DFT results

1. Mo substitution for Si at the (114)[1-10] symmetric tilt GB in C11b-type WSi2, solute coverage of one atom per 0.82 nm²: DFT (PBEsol) (remark: not checked against measurements) segregation energy from a substitutional site in bulk WSi2 (negative if bound) (most stable site) -3.15 eV